Computed values

Cu2InGaSeTe3 (P1), under 6 GPa pressure by DFT (r2SCAN) → lattice constant a 5.845 Å, b 5.856 Å, c lattice constant 7.160 Å, crystallographic density Dx 6.418 g/cm3, ⟨dNN⟩ 2.437 Å, mean radius of the first coordination shell around the copper site 2.863 Å
Cd4HgTe5 (I-4m2) by DFT (PBEsol) → Debye temperature from elastic constants 155.0 K
YAlO3 (P21/m) by DFT (r2SCAN) → formation energy from the elements -3.6 eV atom⁻¹ [expt.: YAlO3 (perovskite, Pnma): formation enthalpy -1813.4 kJ/mol (298 K)]
Sc2S3 (R-3), under 1.5 GPa pressure by DFT (PBEsol) (remark: without LO-TO splitting) → highest Γ-point phonon frequency 359 1/cm
ScInN2 (C2/m) by DFT (PBEsol) → min. optical phonon freq. at Γ (imag. as negative) 124.3 1/cm, direction-averaged optical dielectric constant 9.570, lattice thermal conductivity (κxx + κyy + κzz)/3 at room temperature 9.518 W/(m·K), average κL at room temperature (isotopically pure) 9.523 W/(m·K), n∞ (orientational average) 3.094
MgZn3Se3Te (R3m) by PET-MAD-S 1.6 (machine-learned potential) → bulk modulus B0 53 GPa
La2Cu (R-3m) by hybrid DFT (HSE06) → calculated band-gap energy 0.0 eV
Mo2ReS5Te (Cm) by rev-vdW-DF2 → average DOS within approximately ±0.4 eV of the Fermi level 0.345 states/eV per atom
LiSrN (P4_2/mmc) by DFT (LDA) (remark: doubtful: it includes the strain energy of another functional's geometry) → formation energy from the elements -0.7 eV atom⁻¹
Ti2WNi (Fm-3m), under uniaxial strain of +1.5% in the [001] direction by DFT (r2SCAN) → average DOS within approximately ±0.2 eV of the Fermi level 0.449 states/eV per atom, mean carrier speed at the Fermi energy 3.186 10⁵ m/s, E_strain 2.275 meV/atom, longitudinal stress in uniaxial tension (+) or compression (−) 3.320 GPa
MgAl2Se4 (R-3m) by HSE06+D3(BJ) → calculated smallest direct gap 2.021 eV
Hf2Zr8CuAu (I4/mmm) by DFT (r2SCAN) → V/N 22 Å^3/atom